Simulation summary

bare, siloxane-bridged (0001) surface of α-quartz SiO2, reaction Ta(NMe2)5 → Ta(NMe2)4* + NMe2* (dissociative adsorption), lateral cell size 1.44 nm²
functional: rev-vdW-DF2//r2SCAN+rVV10
remark: r2SCAN+rVV10 missed its lab check on barriers; may be largely strain
barrier height ΔE‡ referenced to the adsorbed reactant state: 3.40 eV
transition-state energy relative to the separated reactants: 2.78 eV
maximum cumulative rise in energy from any state to a later one on the reaction profile, net of any dips: 3.40 eV

MgF2(110) surface, ligand transfer F* + Al(CH3)3 → CH3* + AlF(CH3)2, which hands CH3 to a top Mg atom (originally bonded to 5 F; already with 1 CH3 in place of as many F), A = 1.58 nm² per surface cell
functional: r2SCAN+rVV10
remark: this method missed its lab check on barriers; no saddle was found; the barrier may be largely the molecule's release from another site; the product has a lower form
intrinsic barrier from the adsorbed state: 3.52 eV

otherwise H-covered Ge(110), reaction B(CH3)3(g) → B(CH3)2* + CH3* (dissociative adsorption) at two bonded surface atoms (bare Ge and bare Ge), 1.36 nm² cell
functional: rev-vdW-DF2//r2SCAN+rVV10
remark: r2SCAN+rVV10 missed its lab check on barriers
forward reaction barrier from the adsorbed state: 0.86 eV
transition-state energy relative to the separated reactants: 0.53 eV
reverse reaction barrier: 1.31 eV
maximum uphill energy along the reaction pathway, from any state to any later one: 0.86 eV

amorphous InGaZnO4 with 6.9 OH per nm², reaction O-H* + W(NtBu)2(NMe2)2 → O-W(NtBu)2(NMe2)* + HNMe2 (first ligand exchange), 1.16 nm² cell
functional: RPBE//r2SCAN+rVV10
remark: r2SCAN+rVV10 missed its lab check on barriers; crowded by its periodic images; one patch of a glass that a learned potential made
barrier height ΔE‡ referenced to the adsorbed reactant state: -0.68 eV
transition-state energy relative to the separated reactants: 1.02 eV
reverse barrier from the adsorbed products: 0.71 eV

slab of Si0.5Ge0.5(100) with OH and H bonded to the Si and Ge atoms of each dimer, respectively, on alternating sides of the row, etch step (*Ge)2(*GeH)Si(OH) + H2O(g) + H2O(g) → (*Ge)2Si(OH)2 + *GeH2 + H2O(g) (H2O breaking the Si-Ge dimer bond, with a second H2O as the proton's relay), at the silicon atom that originally has one 1.66 Å Si-O bond and 2.39, 2.39 and 2.46 Å Si-Ge bonds, losing the 2.46 Å bond, 1.22 nm² per cell
functional: RPBE//r2SCAN+rVV10
remark: r2SCAN+rVV10 missed its lab check on barriers; a higher saddle may lie on the way; one random arrangement of the alloy
ΔE‡ relative to the adsorbed reactants: 1.39 eV
transition-state energy relative to the separated reactants: 0.83 eV
reverse barrier from the adsorbed products: 1.15 eV

H-saturated Si(100)-(2×1) dimer surface, one H per dimer atom, reaction Si-H* + CoCp2 → Si-C5H5* + CoH(C5H5) (ligand's swap with surface hydrogen), lateral cell area of 1.18 nm²
functional: r2SCAN+rVV10
remark: not checked against measurements; a spin crossing wasn't calculated
forward reaction barrier from the adsorbed state: 1.37 eV
transition-state energy relative to the separated reactants: 0.84 eV
E_a,rev (from an intermediate): 0.44 eV
overall energy barrier including desorption (largest rise from any state to a later one): 2.40 eV

adsorbate-free AlN(10-10), etch step CF4(g) → CF2 (on 1 N) + 2 F (each on 1 Al), with the surface's Al-N formed, and Al-N parted (CF4 breaking its C-F bond), 0.93 nm² slab model
functional: r2SCAN+rVV10
remark: not checked against measurements; a lower path may exist; crowded by its periodic images
ΔE‡ relative to the adsorbed reactants: 1.05 eV
transition-state energy relative to the separated reactants: 0.67 eV
activation energy of the reverse reaction: 6.21 eV
largest energy rise from any state to a later one on the reaction profile (overall barrier): 1.05 eV

β-Si3N4(0001) with surface group densities of 6.0 nm⁻² for NH2 and 6.0 nm⁻² for NH, etch step (*N)2(*NH)GeF + HF(g) + H2O(g) → (*N)2GeF2···*NH2 + H2O(g) (HF adding across the Ge-N back bond (to *NH), with H2O as the proton's relay; Ge in place of the reacting Si atom), 1.50 nm² slab model
functional: r2SCAN+rVV10
remark: this method missed its lab check on barriers; a proton is already shared or passed in the adsorbed state
ΔE‡ relative to the adsorbed reactants: 1.16 eV
overall energy barrier (largest increase from any state to a subsequent one, including desorption): 1.22 eV

bare α-Al2O3(0001), reaction WCl5 → WCl4* + Cl* (dissociative adsorption), lateral cell size 1.37 nm²
functional: r2SCAN+rVV10
remark: this method missed its lab check on barriers
barrier height ΔE‡ referenced to the adsorbed reactant state: 0.22 eV
transition-state energy relative to the separated reactants: -2.93 eV
reverse barrier height: 0.36 eV

adsorbate-free In0.5Ga0.5As(110), etch step *InCl2 + Cl2(g) → *InCl2-Cl + Cl (on 1 As and 1 In), where Cl is shared with In (Cl2 splitting its Cl-Cl bond; once the site has reacted with 2 Cl2), A = 1.46 nm² per surface cell
functional: RPBE//r2SCAN+rVV10
remark: not checked against measurements; a barrierless path may exist; a lower path may exist; a surface atom is also pulled from its site; the alloy is an ordered stand-in; the saddle may be that of another motion
energy barrier referenced to an intermediate: 0.34 eV
transition-state energy relative to the separated reactants: 0.25 eV
effective activation energy E_a,eff (largest uphill climb from any state to a later one): 0.34 eV

pristine rutile GeO2(110), etch step *OH + *OH → *O + H2O(g) (H2O forming from OH and a neighbouring OH; once the site has reacted with 2 HCl), 1.07 nm² slab model
functional: r2SCAN+rVV10
remark: not checked against measurements; sensitive to the slab's thickness; the initial surface may have a lower form
activation energy E_a: 2.26 eV
reverse barrier from the adsorbed products: 0.81 eV

hydroxylated bixbyite In2O3(111), with 3.4 bridging OH per nm², reaction O-H* + InBr3 → O-InBr2* + HBr (first ligand exchange), 1.78 nm² cell
functional: r2SCAN+rVV10
remark: this method missed its lab check on barriers; the saddle may be that of another motion
forward reaction barrier from the adsorbed state: 2.05 eV
transition-state energy relative to the separated reactants: -0.61 eV
E_a,rev (from an intermediate): 0.35 eV
overall energy barrier including desorption (largest rise from any state to a later one): 2.36 eV

clean Al(111), reaction C5H5* → C5H4* + H* (ligand's decomposition on a metal; following CpH → C5H5* + H), lateral cell area of 1.10 nm²
functional: r2SCAN+rVV10
remark: a lower path may exist
energy barrier: 2.07 eV
reverse reaction barrier: 1.24 eV

otherwise clean InN(10-10), reaction NH3(g) + CH3* → NH2* + CH4(g) (exchange with a surface group; the molecule's H atom bonds to the surface group's C atom, and the rest of the molecule stays on the surface) at a surface In atom, a neighbouring N bears H, 1.61 nm² cell
functional: RPBE//r2SCAN+rVV10
remark: not checked against measurements; the barrier may be largely the molecule's release from another site
forward reaction barrier from the adsorbed state: 1.51 eV
transition-state energy relative to the separated reactants: 0.62 eV
E_a,rev (from an intermediate): 1.16 eV

GaN(10-10) with each surface Ga terminated by one F and each surface N by one H, etch step *GaF + *NH + HF(g) + H2O(g) → *GaF-F + *NH-H + H2O(g) (HF splitting its H-F bond over GaF and NH, with H2O as the proton's relay), 0.99 nm² slab model
functional: HSE06-D3(BJ)//r2SCAN+rVV10
remark: not checked against measurements; a higher saddle may lie on the way; the saddle covers only a later part of the step
ΔE‡ relative to the adsorbed reactants: 1.95 eV
transition-state energy relative to the separated reactants: 0.69 eV
overall energy barrier (largest increase from any state to a subsequent one, including desorption): 2.18 eV

β-ZrF4(-111), ligand transfer F* + B(CH3)3 → CH3* + BF(CH3)2, which hands CH3 to a top Zr atom (originally bonded to 6 F), 1.80 nm² cell
functional: r2SCAN+rVV10
remark: this method missed its lab check on barriers; a lower path may exist
intrinsic barrier from the adsorbed state: 0.97 eV
transition-state energy relative to the separated reactants: 0.61 eV
reverse barrier from the adsorbed products: 0.26 eV
overall barrier including desorption (largest rise from any state to a later one): 1.21 eV

La2O3 (0001) (hexagonal, hydroxylated, 10.0 OH/nm²), reaction OH* + MeOH → OMe* + H2O (surface group's replacement), lateral cell area of 1.20 nm²
functional: rev-vdW-DF2//r2SCAN+rVV10
remark: not checked against measurements; a higher saddle may lie on the way; the barrier may be largely the molecule's release from another site; the saddle covers only part of the step
forward reaction barrier from the adsorbed state: 0.64 eV
transition-state energy relative to the separated reactants: -0.32 eV
reverse barrier from the adsorbed products: 0.11 eV
overall energy barrier including desorption (largest rise from any state to a later one): 0.87 eV

a-SiOCN (11 at.% H, Si40O40N18C10H14 supercell), reaction Si-O + HCl → Si-Cl + H-O of one molecule with one Si-O bond, for the bond with the lowest-energy transition state found
functional: PBE0-D3(BJ) on r2SCAN+rVV10 geometries
remark: barely checked against measurements; the glass is a bond-switching model; probably about 0.2 eV too low, to judge by coupled cluster on molecules
E_TS − E(lowest state of the molecule beside the bond): 0.97 eV

otherwise uncovered (110) surface of GaSb, reaction In(CH3)2* → InCH3* + CH3* (decomposition of an adsorbed fragment; the group's CH3 moves to a surface Ga atom that is three or more bonds from its site, and its In atom bonds to a surface Ga atom that is bonded to its site) at two bonded surface atoms (Ga-CH3 and Sb-In(CH3)2), lateral cell area of 1.58 nm²
functional: rev-vdW-DF2//r2SCAN+rVV10
remark: r2SCAN+rVV10 missed its lab check on barriers; the surface rearranged as it relaxed
energy barrier: 0.95 eV
reverse reaction barrier: 0.89 eV

clean Si0.75Ge0.25(001)-(2×1) surface, pseudomorphically strained to Si (−1.0% strain), reaction N (adatom) + Si (top layer) → N (top layer) + Si (adatom) (an adatom's exchange into the top layer), lateral cell area of 2.36 nm²
functional: HSE06-D3(BJ)//r2SCAN+rVV10
remark: not checked against measurements; may be too high, as neighbouring dimers tilt alike at a saddle; one random arrangement of the alloy
energy barrier: 0.91 eV
E_a,rev (from an intermediate): 0.31 eV

a-SiOC (9 at.% C, H-free, Si42C10O64 supercell), reaction Si-O + CH3OH → Si-OCH3 + H-O of one molecule with one Si-O bond, average of 3 typical bonds
functional: rev-vdW-DF2 on r2SCAN+rVV10 geometries
remark: barely checked against measurements; the glass is a bond-switching model; probably about 0.2 eV too low, to judge by coupled cluster on molecules; at some sites it includes the molecule's move from another atom, where it may react more easily
E_TS − E(lowest state of the molecule beside the bond): 2.28 eV

clean GaAs(001)-β2(2×4), reaction Si2H6(g) → SiH3* + SiH3* (dissociative adsorption) at the two atoms of one dimer (bare As and bare As), the dimer is a top one, 2.55 nm² cell
functional: RPBE//r2SCAN+rVV10
remark: r2SCAN+rVV10 missed its lab check on barriers
forward reaction barrier from the adsorbed state: 1.80 eV
transition-state energy relative to the separated reactants: 2.05 eV
reverse reaction barrier: 0.60 eV
maximum uphill energy along the reaction pathway, from any state to any later one: 2.05 eV

amorphous ZnSnO3, reaction Zn-O + NH3 → Zn-NH2 + H-O of one molecule with one Zn-O bond, at one 1.91 Å bond picked as typical, with the attacked Zn bonded to 4 O, and the leaving O to 2 Zn and 1 Sn at angles of 103° and 117° to the bond
functional: r2SCAN on r2SCAN+rVV10 geometries
remark: barely checked against measurements; a learned potential made the glass; other bonds change too; probably about 0.2 eV too low, to judge by coupled cluster on molecules; the search is unsure in glasses with a metal; next to no barrier is left with zero-point energy
E_TS − E(lowest state of the molecule beside the bond): 0.10 eV

adsorbate-free anatase TiO2(001), etch step CH3Cl(g) → CH3 (on 1 O) + Cl (on 1 Ti), with the surface's Ti-O parted (CH3Cl breaking its C-Cl bond), A = 1.28 nm² per surface cell
functional: HSE06-D3(BJ)//r2SCAN+rVV10
remark: not checked against measurements; the surface is metastable, as it has a lower form
intrinsic barrier from the adsorbed state: 0.87 eV
transition-state energy relative to the separated reactants: 0.24 eV
E_a,rev: 1.89 eV

clean InAs(001)-β2(2×4), reaction HCl(g) → Cl* + H* (dissociative adsorption) at the two atoms of one dimer (bare As and bare As), top-dimer site, 2.96 nm² simulation cell
functional: RPBE//r2SCAN+rVV10
remark: r2SCAN+rVV10 missed its lab check on barriers
forward reaction barrier from the adsorbed state: 0.96 eV
transition-state energy relative to the separated reactants: 0.99 eV
reverse reaction barrier: 0.29 eV

clean InP (110) facet, reaction GeH4(g) → GeH3* + H* (dissociative adsorption; GeH3 goes to the In atom and H to the P atom) at two bonded surface atoms (bare In and bare P), lateral cell area of 1.47 nm²
functional: r2SCAN+rVV10
remark: this method missed its lab check on barriers
forward reaction barrier from the adsorbed state: 1.29 eV
transition-state energy relative to the separated reactants: 0.92 eV
reverse reaction barrier: 1.33 eV
maximum uphill energy along the reaction pathway, from any state to any later one: 1.29 eV

(001) surface of monoclinic HfO2, hydroxylated with 7.6 bridging OH per nm², reaction O-H* + (O)2Zr(C5H5)(NMe2)* → (O)3Zr(C5H5)* + HNMe2 (later ligand exchange; following O-H* + ZrCp(NMe2)3 → O-Zr(C5H5)(NMe2)2* + HNMe2 and then O-H* + O-Zr(C5H5)(NMe2)2* → (O)2Zr(C5H5)(NMe2)* + HNMe2; the grafted Zr is bonded to three O of the surface), lateral cell size 1.06 nm²
functional: HSE06-D3(BJ)//r2SCAN+rVV10
remark: r2SCAN+rVV10 missed its lab check on barriers; a higher saddle may lie on the way
energy barrier: 0.95 eV
reverse barrier from the adsorbed products: 0.35 eV

vitreous CaMgSi2O6, reaction Si-O + HF → Si-F + H-O of one molecule with one Si-O bond, at a typical Si–O–Si linkage of 121°, breaking bond 1.65 Å, target Si bonded to 4 O, leaving O to 2 Si
functional: r2SCAN+rVV10
remark: barely checked against measurements; a learned potential made the glass; other bonds change too; probably about 0.2 eV too low, to judge by coupled cluster on molecules; the search is unsure in glasses with a metal; includes the molecule's move from another atom, where it may react more easily
E_TS − E(lowest state of the molecule beside the bond): 1.80 eV

bare (-111) surface of monoclinic ZrO2, reaction AlMe2(OiPr) → AlMe(OiPr)* + Me* (dissociative adsorption), lateral cell size 1.33 nm²
functional: r2SCAN+rVV10
remark: this method missed its lab check on barriers
barrier height ΔE‡ referenced to the adsorbed reactant state: 0.65 eV
transition-state energy relative to the separated reactants: -2.67 eV
reverse barrier height: 0.32 eV

vitreous SrTiO3, reaction Sr-O + H2 → Sr-H + H-O of one molecule with one Sr-O bond, one scissile bond of 2.54 Å picked for a low-energy TS, attacked Sr centre bearing 7 O, departing O bearing 1 Ti and 3 Sr at 100°, 104° and 146° to the scissile bond
functional: r2SCAN on r2SCAN+rVV10 geometries
remark: barely checked against measurements; a learned potential made the glass; other bonds change too; probably about 0.2 eV too low, to judge by coupled cluster on molecules; the search is unsure in glasses with a metal; reducing the cations instead may be far more favourable; includes the molecule's move from another atom, where it may react more easily; the attacked bond doesn't fully break
E_TS − E(lowest state of the molecule beside the bond): 0.25 eV

ScF3(100) slab at its fivefold-coordinated site, ligand transfer F* + BCl3 → Cl* + BFCl2, which hands Cl to a top Sc atom (originally bonded to 5 F; already with 1 Cl in place of as many F), A = 1.62 nm² per surface cell
functional: ωB97M-V//r2SCAN+rVV10
remark: r2SCAN+rVV10 missed its lab check on barriers; a higher saddle may lie on the way; a lower path may exist; other bonds change too; the barrier may be largely the molecule's release from another site; the saddle covers only part of the step; the saddle may be that of another motion
intrinsic barrier from the adsorbed state: 0.99 eV
transition-state energy relative to the separated reactants: -0.46 eV
reverse activation barrier relative to an intermediate: 0.81 eV

Ta(110) with a terrace Cl coverage of 0.8 nm⁻², etch step *TaCl2 + *Cl → TaCl3(g) (the Ta is an adatom, and takes Cl from the terrace), A = 1.23 nm² per surface cell
functional: r2SCAN+rVV10
remark: not checked against measurements; a higher saddle may lie on the way; the saddle may be that of another motion
reaction barrier: 0.78 eV
overall barrier including desorption (largest rise from any state to a later one): 5.76 eV